Task: estimate the DFT-LDA result for the (110) surface plane of zirconium aluminum carbide (ZrAlC<sub>2</sub>) (space group P4/mmm, tetragonal) (4.6 Å film).
Answer: work function Φ 4.44 eV

Q: What does PBEsol+SOC give for the (11-20) surface plane of NbP (niobium phosphide) (space group P-6m2, hexagonal) (9.9 Å film)?
A: The work function Φ is 4.12 eV.

Task: estimate the GGA-PBEsol result for a neutral Mn vacancy in a sheet of MnBi2Te4 (under +0.8% of biaxial strain in its plane, 28-atom cell).
Answer: work function Φ 4.77 eV

Task: estimate the vdW-DF-C09 result for the (010) surface plane of CrGe<sub>2</sub>Si<sub>2</sub>W (space group Amm2, orthorhombic) (9.1 Å film) (remark: doubtful).
Answer: work function Φ 4.38 eV

Task: estimate the WC result for Br on the Te site (BrTe) (next to 2 Bi and 1 Sb) in a sheet of BiSbSeTe<sub>2</sub> (1 in 8) (remark: doubtful).
Answer: work function Φ 4.33 eV

Q: What does GGA-PBE give for the (10-10) surface plane of yttrium scandium nitride (YSc<sub>2</sub>N<sub>3</sub>) (space group P-3m1, trigonal) (11.4 Å film)?
A: The work function Φ is 3.62 eV.

Q: What does GGA-PBE give for the (100) surface plane of GeSi<sub>3</sub>TiV (space group C2, monoclinic) (8.2 Å film)?
A: The work function Φ is 4.12 eV.

Task: estimate the GGA-PBE result for the (111) surface plane of Ta (tantalum) (space group Im-3m, cubic) (7.6 Å film).
Answer: work function Φ 3.78 eV
When the (111) surface of Ta (Im-3m) is measured, the work function is 4 eV (bcc, single crystal, (111) face, thermionic emission).

Task: estimate the GGA-PBEsol result for the (001) surface plane of Ag (silver) (space group Fm-3m, cubic) (4.1 Å film).
Answer: work function Φ 4.72 eV
As measured, it has a work function of 4.64 eV (fcc, single crystal, (001) face).

Q: What does GGA-PBE give for the (0001) surface plane of C40 tantalum disilicide (8.8 Å film)?
A: The work function Φ is 4.20 eV.
Experiment gives TaSi2 (P6222) a work function of 4.71 eV (298 K).

Q: What does GGA-PBE give for the (100) surface plane of AsNbPTa (space group Imm2, orthorhombic) (8.4 Å film)?
A: The work function Φ is 4.81 eV.

Q: What does HSEsol give for a 2D sheet of S<sub>2</sub>SnTe<sub>2</sub>Ti (remark: doubtful: this k-mesh is coarse for a metal)?
A: The work function Φ is 5.62 eV.